GLLB-SC predicts that the (10-10) surface of 4H-SiC [P63mc] (8.0 Å film, hydrogen-capped) has a theoretical minimum vertical band gap of 4.409 eV. As measured, bulk SiC (cubic, F-43m) has a smallest direct gap of 6.0 eV (300 K).

r2SCAN+D3(BJ) predicts that an isolated sheet of rhombohedral GaGeTe (gallium germanium telluride) [R-3m] (2-layer-thick film) has a theoretical minimum vertical band gap of 0.834 eV.

HSEsol predicts that the (100) surface of ZrO2 [P42/nmc] (9.1 Å film) has a theoretical minimum vertical band gap of 4.535 eV. Experimentally, ZrO2 (tetragonal, P42/nmc) has a smallest direct gap of 5.87 eV (film, nanostructure, 5 nm layers in Al2O3 nanolaminate, Al2O3 absorption subtracted, optical transmission and reflection).

DFT (PBE) gives the (100) surface of In5N4As [Imm2] (5.5 Å film) a theoretical minimum vertical band gap of 0.547 eV.

HSE06 hybrid DFT predicts that orthorhombic Ga2S3 (gallium(III) sulfide) [Imm2] has a theoretical minimum vertical band gap of 2.744 eV. Measurements on Ga2S3 (α, monoclinic, Cc) find an optical gap of 3.44 eV.

r2SCAN meta-GGA gives rutile SnO2 [P42/mnm] a theoretical minimum vertical band gap of 1.585 eV. When SnO2 (P42/mnm) is measured, the band gap is 3.6 eV (tetragonal).

r2SCAN meta-GGA gives the (0001) surface of α-quartz GeO2 [P3121] (5.6 Å film) a theoretical minimum vertical band gap of 2.553 eV. Measurements on bulk GeO2 (hexagonal, quartz type, P3121) find a band gap of 6.6 eV.

HSE06@PBE predicts that the (010) surface of SnGeO4 [Cmmm] (9.8 Å film) has a theoretical minimum vertical band gap of 2.528 eV.

DFT-LDA predicts that a (11-20) film of Ga2PSb (about 8 Å thick ({110} on the underlying cubic axes), with Bi for the outermost Sb) has a theoretical minimum vertical band gap of 1.069 eV.

r2SCAN meta-GGA gives a (10-10) thin film of InGaAlAs3 (film thickness ~7 Å, plane indexed on the ordered lattice, Sb replacing the outermost As atoms) a theoretical minimum vertical band gap of 0.436 eV.

DFT (PBEsol) gives α-silver gallium oxide a theoretical minimum vertical band gap of 1.831 eV. When AgGaO2 (β, Pna21) is measured, the band gap is 2.1 eV.

PBEsol+D3(BJ) gives orthorhombic SnSiO4 [Cmmm] a theoretical minimum vertical band gap of 1.756 eV.